Calculated properties

| Crystal | Space group | Theory | Mean distance d_avg of the 6 nearest atoms from the Ca site [Å] |
|---|---|---|---|
| calcium pyrophosphate | C2/m, No. 12 | DFT-r2SCAN | 2.349 |
| calcium metaniobate | C2/m, No. 12 | DFT-r2SCAN | 2.383 |
| Ca2V2O7 | C2/m | DFT-r2SCAN | 2.359 |
| CaY2F8 | C2/m | DFT-HSE06 | 2.273 |
| CaZn3W4O16 | P2, No. 3 | DFT-r2SCAN | 2.260 |